1. Pb2SiGe3 (Cm), at 4 GPa: DFT (r2SCAN) lattice constant a 13.81 Å, lattice constant b 4.180 Å, lattice constant c 5.974 Å, density 7.028 g/cm³, mean distance to the nearest neighbour 2.460 Å, shortest distance from Ge to its first shell of neighbours 2.356 Å
2. LaPbSbO6 (P312), at 15 GPa: DFT (r2SCAN) lattice constant a 5.387 Å, lattice constant c 4.822 Å, density 7.725 g/cm³, mean distance to the nearest neighbour 2.026 Å, shortest distance from Pb to its first shell of neighbours 2.126 Å, longest distance from Pb to its first shell of neighbours 2.126 Å
3. Cs2CaCdP2 (P-4m2): DFT (r2SCAN) lattice constant a 4.764 Å, lattice constant c 8.447 Å, density 4.160 g/cm³, mean distance to the nearest neighbour 3.113 Å
4. In2GaAlSb4 (I-42m, #121): DFT (r2SCAN) lattice constant a 6.343 Å, lattice constant c 12.75 Å, density 5.266 g/cm³, mean distance to the nearest neighbour 2.718 Å
5. GeSSe (I212121, #24): DFT (r2SCAN) lattice constant a 5.719 Å, lattice constant b 5.930 Å, lattice constant c 9.286 Å, density 3.873 g/cm³, mean distance to the nearest neighbour 2.280 Å [experiment: GeSSe (α): density 4 g/cm³]
6. Sn6Si3Ge (R3m), at 6 GPa: DFT (r2SCAN) lattice constant a 4.219 Å, lattice constant c 51.83 Å, density 5.420 g/cm³, mean distance to the nearest neighbour 2.521 Å, shortest distance from Si to its first shell of neighbours 2.347 Å, longest distance from Si to its first shell of neighbours 2.565 Å
7. KY2F7 (Cmmm): DFT (r2SCAN) lattice constant a 7.002 Å, lattice constant b 11.18 Å, lattice constant c 4.328 Å, density 3.431 g/cm³, mean distance to the nearest neighbour 2.288 Å, mean distance from Y to its 7 nearest neighbours 2.219 Å
8. InGa2AsSb2 (P3m1, #156): DFT (r2SCAN) lattice constant a 4.333 Å, lattice constant c 10.67 Å, density 5.482 g/cm³, mean distance to the nearest neighbour 2.628 Å, shortest distance from Ga to its first shell of neighbours 2.599 Å, longest distance from Ga to its first shell of neighbours 2.665 Å
9. SnSi7 (R3, #146): DFT (r2SCAN) lattice constant a 9.696 Å, lattice constant c 5.812 Å, density 3.320 g/cm³, mean distance to the nearest neighbour 2.371 Å
10. LaSF (P63/mmc): DFT (r2SCAN) lattice constant a 4.175 Å, lattice constant c 7.805 Å, density 5.355 g/cm³, mean distance to the nearest neighbour 2.641 Å, mean distance from La to its 3 nearest neighbours 2.410 Å [experiment: LaSF (tetragonal PbFCl type, P4/nmm): density 5.54 g/cm³ (X-ray density)]
11. Sr4PtAu (P-1, #2): DFT (PBEsol) lattice constant a 4.392 Å, lattice constant b 7.650 Å, lattice constant c 8.229 Å, density 5.268 g/cm³, mean distance to the nearest neighbour 2.976 Å, mean distance from Au to its 6 nearest neighbours 3.071 Å
12. Ta2MoCo (P4/mmm): DFT (r2SCAN) lattice constant a 3.173 Å, lattice constant c 6.110 Å, density 13.95 g/cm³, mean distance to the nearest neighbour 2.703 Å
13. NaFeI4 (I-4, #82): DFT (PBEsol) lattice constant a 6.765 Å, lattice constant c 11.19 Å, density 3.803 g/cm³, mean distance to the nearest neighbour 2.619 Å
14. CaHgBr2 (R-3m): DFT (r2SCAN) lattice constant a 4.209 Å, lattice constant c 28.71 Å, density 4.529 g/cm³, mean distance to the nearest neighbour 3.179 Å
15. BiAsSe3 (R3m, #160), P = 1 GPa: r2SCAN+D3(BJ) lattice constant a 3.933 Å, lattice constant c 28.17 Å, density 6.876 g/cm³, mean distance to the nearest neighbour 2.750 Å, shortest distance from Se to its first shell of neighbours 2.646 Å, longest distance from Se to its first shell of neighbours 3.028 Å
16. HfPtSi (F-43m, #216), P = 10 GPa: DFT (r2SCAN) lattice constant a 5.961 Å, density 12.59 g/cm³, mean distance to the nearest neighbour 2.581 Å, shortest distance from Hf to its first shell of neighbours 2.581 Å, longest distance from Hf to its first shell of neighbours 2.581 Å, change in volume -4.925 %
17. InGa3AsBi3 (Amm2, #38), ε_biax = -0.5% in the (001) plane: DFT (r2SCAN) lattice constant a 4.428 Å, lattice constant b 8.840 Å, lattice constant c 12.64 Å, density 6.883 g/cm³, mean distance to the nearest neighbour 2.627 Å, shortest distance from Ga to its first shell of neighbours 2.504 Å
18. MgZnSeS (P1, #1), ε_biax = -1.2% in the (001) plane: DFT (r2SCAN) lattice constant a 3.801 Å, lattice constant b 6.158 Å, lattice constant c 7.741 Å, density 3.798 g/cm³, mean distance to the nearest neighbour 2.393 Å, shortest distance from S to its first shell of neighbours 2.314 Å
19. LiTaSe3 (R3c, #161): hybrid DFT (HSE06) lattice constant a 6.581 Å, lattice constant c 17.58 Å, density 6.417 g/cm³, mean distance to the nearest neighbour 2.471 Å, mean distance from Ta to its 6 nearest neighbours 2.580 Å
20. PbCdSe2 (R-3m), -1% uniaxial strain along [0001]: DFT (r2SCAN) lattice constant a 4.209 Å, lattice constant c 20.35 Å, density 7.620 g/cm³, mean distance to the nearest neighbour 2.919 Å, shortest distance from Pb to its first shell of neighbours 3.062 Å, longest distance from Pb to its first shell of neighbours 3.062 Å
21. Si4GeSn3 (R3m, #160), ε_biax = +2% in the (0001) plane: DFT (r2SCAN) lattice constant a 4.227 Å, lattice constant c 40.89 Å, density 4.261 g/cm³, mean distance to the nearest neighbour 2.515 Å, shortest distance from Sn to its first shell of neighbours 2.580 Å, longest distance from Sn to its first shell of neighbours 2.727 Å
22. Ti4Ni4In2BiSb (I-4): hybrid DFT (HSE06) lattice constant a 5.913 Å, lattice constant c 11.85 Å, density 7.908 g/cm³, mean distance to the nearest neighbour 2.537 Å
23. Mg2Cd3SSe4 (R3m, #160), ε_biax = +1.5% in the (0001) plane: DFT (r2SCAN) lattice constant a 4.308 Å, lattice constant c 51.42 Å, density 4.423 g/cm³, mean distance to the nearest neighbour 2.595 Å, shortest distance from Mg to its first shell of neighbours 2.562 Å, longest distance from Mg to its first shell of neighbours 2.600 Å
24. Nb2VMo (Fm-3m, #225): DFT (r2SCAN) lattice constant a 6.375 Å, density 8.528 g/cm³, mean distance to the nearest neighbour 2.761 Å